[harmonic phonons in HSE06 (as a correction to r2SCAN's)] Sc2TiO5 (space group Cmcm), element: O: 1D u_rms (O, 0 K, HSE06) = 0.0555 angstrom, 1D u_rms (O, 298 K, HSE06) = 0.079 angstrom